Simulation summary

## PbZnTe₂, V_Zn⁰ defect in a sheet, 36-atom cell
r2SCAN+rVV10 results
remark: doubtful
total spin magnetic moment of the cell: 0.000 μB

## KMgTlSiTe₄ in #23, P_Te defect, 1 in 16
DFT (PBEsol) results
total spin magnetic moment of the cell: 0.992 μB
maximum atom-resolved spin moment: 0.247 μB

## K₂HgSeTe in #11, Sb_Se defect, 1 in 6
DFT-LDA results
total spin magnetic moment of the cell: 1 μB
maximum atom-resolved spin moment: 0.766 μB

## Pb₂AlTaO₆ in #148, Si_Al defect, 1 in 4
r2SCAN meta-GGA results
remark: doubtful: the moment doesn't fit the electron count, so bands are partly filled on this k-mesh
total spin magnetic moment of the cell: 0.778 μB
maximum atom-resolved spin moment: 0.094 μB

## RbLiZnSe₂ in #119, As_Se defect, 1 in 18
r2SCAN+D4 results
total spin magnetic moment of the cell: 1 μB
maximum atom-resolved spin moment: 0.409 μB

## ordered Mg₀.₂Cd₀.₈Se₀.₄Te₀.₆ in #8, V_Cd⁰ defect (next to 4 Te), 30-atom cell
TASK results
remark: doubtful: the moment doesn't fit the electron count, so bands are partly filled on this k-mesh
total spin magnetic moment of the cell: 0.759 μB
maximum atom-resolved spin moment: 0.109 μB

## BPSe₄ in #16, As_Se defect (site 1 of 2), 1 in 32
HSE06+D3 results
remark: doubtful: two programs disagree under rVV10
total spin magnetic moment of the cell: 1 μB

## Cd₅ZnSTe₅ in #156, Cu_Cd defect (site 4 of 5), 1 in 15
r2SCAN+D3(BJ) results
remark: doubtful: the moment doesn't fit the electron count, so bands are partly filled on this k-mesh
total spin magnetic moment of the cell: 0.556 μB
maximum atom-resolved spin moment: 0.168 μB